S1 Sb2 Se1 Te1 (C2/m) by r²SCAN+D3(BJ) => formation enthalpy -0.2 eV atom⁻¹
Fe2 Pt1 (Fd-3m), moments at tetrahedral angles by DFT (LDA) => density of states within about 0.2 eV of the Fermi energy 1.363 states/eV per atom, maximum site-projected spin moment 1.777 μ_B, ΔE vs. the FM-start solution 143.2 meV per Fe atom
Zr2Si3Ge (Amm2) by DFT-PBEsol => atomic volume 17 Å³ per atom
In3 Sc1 Ti2 (Cmmm) by PET-MAD-S 1.6 (machine-learned potential) => VRH shear modulus G 41.30 GPa, VRH-averaged elastic modulus E 105.3 GPa, Poisson's ratio (Voigt–Reuss–Hill average) 0.275, longitudinal wave velocity of the polycrystalline aggregate 4.457 km s⁻¹, S-wave velocity of the polycrystalline material 2.484 km s⁻¹, θ<sub>D</sub> from elastic constants 303.1 K